Crystal  Symmetry  System  Functional  Remark  Result
TiN  Fm-3m  Ni on Ti's site at the coherent twin boundary through the cations on (111)  RPBE on r2SCAN geometries  not checked against measurements  segregation energy (on the site nearest the fault plane, negative if bound) -0.168 eV; segregation energy (on the site near the fault that is lowest in r2SCAN, but not in this method, negative if bound) -0.003 eV
cubic Pt  No. 225  F interstitial at the (111) coherent twin boundary  RPBE on r2SCAN geometries  not checked against measurements  segregation energy (on the lowest site in the fault, negative if bound) -0.582 eV
ZrN  Fm-3m  Ga on Zr's site at the coherent twin boundary through the cations on (111)  RPBE on r2SCAN geometries  not checked against measurements  segregation energy (on the site nearest the fault plane, negative if bound) 0.607 eV; segregation energy (on the lowest site near the fault, negative if bound) -0.065 eV
hexagonal Ti  No. 194  substitutional S on the Ti site at the maximum of the generalized stacking fault energy (GSFE) curve for 1/3[-12-10] slip on the (10-10) plane  DFT-r2SCAN  not checked against measurements; a lower structure may be missing; this method probably overstates the magnetism  segregation energy (on the site nearest the fault plane, negative if bound) -0.181 eV; segregation energy (on the lowest site near the fault, negative if bound) -0.725 eV